DFT results

low-density amorphous structure of InGaZnO4 at 4.75 grams per cubic centimetre, Ga atom (bonded to 4 O at 1.84 to 1.93 Å), undefected host, quenched structure no. 2
functional: r²SCAN
remark: such values missed their lab check; a learned potential made the glass
⁷¹Ga quadrupole coupling constant (C_Q): 35.1 MHz
asymmetry parameter η of the electric field gradient tensor: 0.18